DFT (PBEsol) gives Pb at the W position (4-fold site) in monoclinic lanthanum(III) tungstate in C2/c, No. 15 (1 of 6 replaced) a net spin moment of the cell of 2 μB and a largest spin moment on one atom of 0.463 μB.
mBJ gives Hg at the Al position in monoclinic CaAlTaO5 in C2/c, No. 15 (1 of 4 replaced) a net spin moment of the cell of 1 μB and a largest spin moment on one atom of 0.403 μB.